formula	case	method	remark	square of the thickness-mode electromechanical coupling factor kt [%]
wz-AlN with a cation-site La concentration of 16.7%	(0001) film at -2% biaxial strain, one quasi-random Al40La8N48 cell	r2SCAN+rVV10	this method missed its lab check	2.0
wurtzite-structure AlN with 12.5% cation-site occupancy by silicon and 4.17% charge-compensating metal-site vacancies	stress-free, one quasi-random Al40Si6N48 cell	DFT (LDA)	the same calculation in r2SCAN+rVV10 missed its lab check	8.3
wurtzite-structure GaN with 18.8% cation-site occupancy by hafnium and 6.25% charge-compensating metal-site vacancies	stress-free, one quasi-random Ga36Hf9N48 cell	DFT-PBEsol	not checked against measurements; functionals disagree widely	4.1
wurtzite AlN with Mg on 8.33% of the cation sites and Hf on 8.33% of the cation sites	(0001) film at -1% biaxial strain, one quasi-random Al40Mg4Hf4N48 cell	r2SCAN+rVV10	this method missed its lab check	8.4
wz-ZnO with a cation-site Mg concentration of 8.33%	stress-free, one quasi-random Zn44Mg4O48 cell	r2SCAN+rVV10	not checked against measurements	9.4
magnesium- and titanium-codoped wurtzite AlN, with 8.33% and 8.33% of cation sites occupied, respectively	stress-free, one quasi-random Al40Mg4Ti4N48 cell	r2SCAN+rVV10	this method missed its lab check	10.0
wz-AlN with a cation-site Lu concentration of 16.7%	stress-free, one quasi-random Al40Lu8N48 cell	DFT-PBEsol	the same calculation in r2SCAN+rVV10 missed its lab check	12.2
wz-GaN with a cation-site Fe concentration of 25%	stress-free, one quasi-random Ga36Fe12N48 cell	r2SCAN+rVV10	not checked against measurements; the gap is narrow, which makes responses unsure; an electronic state is unsure	1.6
wz-Al0.67Sc0.33N with a cation-site Y concentration of 8.33%	(0001) film at -1% biaxial strain, one quasi-random Al28Sc16Y4N48 cell	r2SCAN+rVV10	this method missed its lab check	17.0
wz-GaN with a cation-site B concentration of 8.33%	(0001) film at -3% biaxial strain, one quasi-random Ga44B4N48 cell	DFT-r2SCAN	not checked against measurements; functionals disagree widely	0.0
wurtzite AlN with Mg on 4.17% of the cation sites and V on 2.08% of the cation sites	stress-free, one quasi-random Al45Mg2VN48 cell	DFT (LDA)	the same calculation in r2SCAN+rVV10 missed its lab check	8.5
wurtzite polymorph of ZnO with Se substituting for 4.17 of every 100 anions	stress-free, Zn48O46Se2 cell	r2SCAN+rVV10	not checked against measurements	7.9
wurtzite AlN with Zr on 6.25% of the cation sites and compensating vacancies on 2.08% of the cation sites	(0001) film at +2% biaxial strain, one quasi-random Al44Zr3N48 cell	r2SCAN+rVV10	this method missed its lab check	17.7
wz-AlN with a cation-site Y concentration of 8.33%	(0001) film at -2% biaxial strain, one quasi-random Al44Y4N48 cell	DFT-PBEsol	the same calculation in r2SCAN+rVV10 missed its lab check	5.7
wurtzite ZnO with Mg on 25% of the cation sites, with the dopants filling adjacent basal planes in turn	stress-free, Zn36Mg12O48 cell	r2SCAN+rVV10	not checked against measurements	12.0
wurtzite Al0.75Sc0.25N with B on 8.33% of the cation sites	(0001) film at +2% biaxial strain, one quasi-random Al32Sc12B4N48 cell	DFT (LDA)	the same calculation in r2SCAN+rVV10 missed its lab check	32.1